DFT results

Compound  Space group  Case  Theory  Remark  Result
Sm3YRh4  Im-3m  -  r2SCAN meta-GGA  -  magnetic moment per atom 2.02 μ_B/atom
trigonal CoCuK2H6  #164  (11-20) surface, 11.1 Å film  HLE17  -  electron affinity (EA) 2.63 eV
monoclinic PtNiMn2S4O16  #12  -  LDA+U  -  magnetic moment per atom 0.42 μ_B/atom
AuSnSbTe3  P21/m  (010) surface, 8.6 Å film  HISS  -  ionization potential (IP) 5.13 eV
trigonal SnPtPd  #157  point defect C_{i}^0, 27-atom cell  GGA-PBEsol  -  density of electronic states g(E) within roughly 0.4 eV on either side of the Fermi level 0.295 states/eV per atom
rhombohedral IrNi2MgO6  #146  point defect Sn_{Ni} (site 1 of 2), 1 in 8  r2SCAN meta-GGA  doubtful  computed highest occupied to lowest unoccupied eigenvalue gap 0.000 eV
trigonal Sn3Ge7Si2  #156  -  vdW-DF-cx  doubtful  density of electronic states g(E) within roughly 0.4 eV on either side of the Fermi level 0.173 states/eV per atom
trigonal AgPt2Mg6  #164  (10-10) surface, 11.9 Å film  GGA-PBEsol  -  surface energy σ 1.15 J/m2